With PBEsol+D3(BJ), we obtain for zinc-blende ZnSe(110) surface (8.0-Å-thick slab) a surface energy of 0.7 J/m². Measurements on it find a surface energy of 0.6 J/m² ((110) face, fracture energy, fracture experiments).

With r²SCAN, we obtain for the (11-20) surface of MgZn3S2Se2 (P3m1) (10.0 Å film) (remark: doubtful: it includes the strain energy of another functional's geometry) a surface energy of 0.4 J/m².

With LDA, we obtain for layered perovskite LiLaTiO4(100) surface (9.4-Å-thick slab) (remark: doubtful: it includes the strain energy of another functional's geometry) a surface energy of 1.1 J/m².

Calculations on Fe2CoNi(110) surface (Pmmm) (8.1-Å-thick slab) with MACE-MPA-0 (machine-learned potential) yield a surface energy of 2.1 J/m².

Calculations on the (010) surface of InBr (Cmcm) (12.1 Å film) with r²SCAN (remark: doubtful: it includes the strain energy of another functional's geometry) yield a surface energy of 0.1 J/m².

Calculations on the (110) surface of rock-salt LaSe (Fm-3m) (6.4 Å film) with PET-OMAD-S (machine-learned potential) yield a surface energy of 0.7 J/m².

Calculations on ordered Zr0.5Ti0.5Si(100) surface (Pmn21) (3.7-Å-thick slab) with PBEsol yield a surface energy of 2.1 J/m².

Calculations on ordered In0.5Al0.5Sb(11-20) surface (R3m) (6.8-Å-thick slab) with PBEsol (remark: doubtful: it includes the strain energy of another functional's geometry) yield a surface energy of 0.5 J/m².

Calculations on the (110) surface of Cd2V2O7 (C2/m) (5.4 Å film) with PBE (remark: doubtful: it includes the strain energy of another functional's geometry) yield a surface energy of 0.3 J/m².

Calculations on hexagonal lanthana(0001) surface (6.0-Å-thick slab) with r²SCAN yield a surface energy of 0.8 J/m².

With PBE, we obtain for LaAlH6(11-20) surface (R-3m) (16.1-Å-thick slab) (remark: doubtful: it includes the strain energy of another functional's geometry) a surface energy of 0.4 J/m².

With PBE, we obtain for the (100) surface of monoclinic AlGaO3 (C2/m) (15.7 Å film) a surface energy of 0.6 J/m².

With r²SCAN, we obtain for the (001) surface of SrSi2 (P4332) (6.6 Å film) a surface energy of 0.9 J/m².

Calculations on In2MoO6(001) surface (P42/mnm) (4.8-Å-thick slab) with PET-MAD-S 1.6 (machine-learned potential) yield a surface energy of 1.6 J/m².

Calculations on Co2NiSi6(11-20) surface (P-3m1) (7.5-Å-thick slab) with PET-OMat-S (machine-learned potential) yield a surface energy of 1.5 J/m².

With r²SCAN, we obtain for the (010) surface of Cd3SeTe2 (Imm2) (13.5 Å film) a surface energy of 0.3 J/m².

Calculations on In4GaAs2Bi3(100) surface (I-4m2) (4.6-Å-thick slab) with r²SCAN yield a surface energy of 0.3 J/m².

Calculations on the (010) surface of AlTaO4 (Pbcn) (5.6 Å film) with AM05 (remark: doubtful: it includes the strain energy of another functional's geometry) yield a surface energy of 1.0 J/m².

With PBE, we obtain for TiIrSi2(010) surface (Pmc21) (9.3-Å-thick slab) a surface energy of 1.6 J/m².

Calculations on ZrWC2(11-20) surface (P-6m2) (7.7-Å-thick slab) with PET-OMat-S (machine-learned potential) yield a surface energy of 3.0 J/m².

Calculations on trigonal tellurium(0001) surface (9.9-Å-thick slab) with PBE yield a surface energy of 0.3 J/m².

With LDA, we obtain for the (110) surface of thortveitite (scandium disilicate) (C2/m) (10.1-Å-thick slab) (remark: doubtful: it includes the strain energy of another functional's geometry) a surface energy of 1.2 J/m².

Calculations on the (010) surface of Fe2GaN3 (Imm2) (14.2 Å film) with PBE (remark: doubtful) yield a surface energy of 1.4 J/m².

With PBEsol, we obtain for the (010) surface of Sn2STe (Cm) (6.4 Å film) a surface energy of 0.4 J/m².